Simulation summary

NiRh2Ta(100) surface (I4/mmm), 7.7 Å film; mBEEF (remark: doubtful: it includes the strain energy of another functional's geometry); surface energy 2.47 J/m2